Simulation summary

HSE06 gives Au on Si's site next to interstitial Mn in diamond cubic Si (Fd-3m) a spin magnetic moment in the +1 charge state of 3 μ_B, a spin magnetic moment in the 0 charge state of 4 μ_B and a spin magnetic moment in the -1 charge state of 5 μ_B.
HSE06 gives a pair made of As substituting for Si and S substituting for O (As$_{\mathrm{Si}}$–S$_{\mathrm{O}}$) in α-quartz SiO$_{2}$ (P3$_{2}$21) a spin magnetic moment in the +1 charge state of 0 μ_B, a spin magnetic moment in the 0 charge state of 1 μ_B and a spin magnetic moment in the -1 charge state of 0 μ_B.
HSE06 gives an interstitial Li atom (Li$_{\mathrm{i}}$) in monoclinic HfO$_{2}$ (remark: some electrons of Li_i(-1) may be the host's own) a spin magnetic moment in the -1 charge state of 0 μ_B.
HSE06 predicts that a pair made of As substituting for N and C substituting for N (As$_{\mathrm{N}}$–C$_{\mathrm{N}}$) in wurtzite GaN has a spin magnetic moment in the +3 charge state of 0 μ_B, a spin magnetic moment in the +2 charge state of 1 μ_B, a spin magnetic moment in the +1 charge state of 0 μ_B, a spin magnetic moment in the 0 charge state of 1 μ_B and a spin magnetic moment in the -1 charge state of 0 μ_B.
HSE06 predicts that a pair made of an As-on-Ga antisite defect and S substituting for As (As$_{\mathrm{Ga}}$–S$_{\mathrm{As}}$) in zinc-blende GaAs (F-43m) has a spin magnetic moment in the +1 charge state of 0 μ_B.
HSE06 gives a pair made of In substituting for Ga and Ti substituting for Ga (In$_{\mathrm{Ga}}$–Ti$_{\mathrm{Ga}}$) in β-Ga$_{2}$O$_{3}$ a spin magnetic moment in the +1 charge state of 0 μ_B and a spin magnetic moment in the 0 charge state of 1 μ_B.
HSE06 predicts that Mg on Al's site next to a vacancy of Al in alpha-Al2O3 (R-3c) (remark: Mg_Al–v_Al can rearrange into a lower defect) has a spin magnetic moment in the -2 charge state of 2 μ_B and a spin magnetic moment in the -3 charge state of 1 μ_B.
HSE06 predicts that a pair made of Mg substituting for Si and an interstitial F atom (Mg$_{\mathrm{Si}}$–F$_{\mathrm{i}}$) in 4H-SiC has a spin magnetic moment in the 0 charge state of 1 μ_B, a spin magnetic moment in the -1 charge state of 0 μ_B and a spin magnetic moment in the -3 charge state of 0 μ_B.
HSE06 gives a pair made of Y substituting for Ge and an O vacancy defect (Y$_{\mathrm{Ge}}$–Vac$_{\mathrm{O}}$) in α-quartz GeO$_{2}$ (remark: a lower state of Y_Ge–v_O(+2) may be missing) a spin magnetic moment in the +2 charge state of 1 μ_B.
HSE06 predicts that Sn on In's site next to Sn on In's site in bixbyite In2O3 (Ia-3) has a spin magnetic moment in the +2 charge state of 0 μ_B.